{"formula": "CsKPtF6", "sg": "F-43m", "xc": "DFT (LDA)", "electron effective mass m* [m0]": 1.88}
{"formula": "ScTeCl", "case": "two-dimensional crystal", "xc": "r2SCAN+rVV10", "electron effective mass m* [m0]": 0.87}
{"formula": "hexagonal ordered GaSe0.5S0.5", "sg": "P6_3mc", "xc": "PBEsol+D3", "electron effective mass m* [m0]": 0.44}
{"formula": "vacancy-ordered double perovskite Cs2PbCl6", "case": "+0.75% uniaxial strain along [111]", "xc": "DFT-PBE", "electron effective mass m* [m0]": 0.63}